Simulation summary

## monoclinic intermetallic CoPd3Bi8(100) surface [P2/m], without spin polarization
r2SCAN+rVV10 results
work function Φ: 4.03 eV